Calculated properties

BaMg2CoGa in P4/mmm by r²SCAN → field gradient Vzz (Ga) -14.5 ×10²¹ V/m², field gradient's asymmetry (Ga) 0.00, quadrupole coupling size (Ga) 59.8 MHz, highest NQR line (Ga) 29.9 MHz
Zr4GeC2 in Cmcm by r²SCAN → electrons per atom (filled shells, C 2p) 3.3, band centre from the Fermi level (filled shells, C 2p) -2.94 eV
AlSb2Sc5 in I4/mcm, tetragonal by r²SCAN → volume 22.3 Å³ per atom
LaZn2GaGe in P4/nmm by r²SCAN → interband ε2 (0.5 eV) 67, interband ε2 (0.75 eV) 30, interband ε2 (1 eV) 35, interband ε2 (1.25 eV) 38, interband ε2 (1.5 eV) 30, interband ε2 (2 eV) 25